DFT results

Within r²SCAN+rVV10, the band of the symmetric Mo-N stretch of NH2 bonded to two Mo (one mode per cell) at the reacting site after the step NH3 → NH2* + H* (NH3 dissociates at a bond to H) on Mo(110)-(2×1)-O with O in threefold hollows at half-monolayer coverage (cell area 1.1 nm²) (remark: the product may have lower forms) is found to have a mean internuclear distance r of the bonds taking part in the stretch of 2.168 Å and a Cartesian interatomic force constant along the bond of 7.3 eV/Å².